When Ir<sub>6</sub>PtB<sub>3</sub> [R3m] is calculated with PBEsol, the volume is 12 Å³ per atom.